Computed values

Q: What does PBEsol give for orthorhombic VW (No. 65) (+2% equibiaxial strain in (001))?
A: The distance from W to its farthest first-shell neighbor is 2.738 Å and the ε<sub>⊥</sub> (normal to the (001) plane) is -1.950 %.

Q: What does PET-OMat-S (machine-learned potential) give for tetragonal RuCuNb<sub>2</sub> (No. 123)?
A: The ΔE<sub>f</sub> is 0.0 eV atom⁻¹.

Task: estimate the PBE result for tetragonal ordered CdS<sub>0.5</sub>Se<sub>0.5</sub> (No. 123) (+2% equibiaxial strain in (001)) (remark: doubtful).
Answer: mean density of states in a window of roughly ±0.2 eV centred on E<sub>F</sub> 0.100 states/eV per atom

Task: estimate the LDA result for cubic BaSrNiAsO<sub>6</sub> (No. 216) (+3% [001] uniaxial strain, lateral dimensions fixed) (remark: doubtful).
Answer: mean density of states in a window of roughly ±0.2 eV centred on E<sub>F</sub> 0.540 states/eV per atom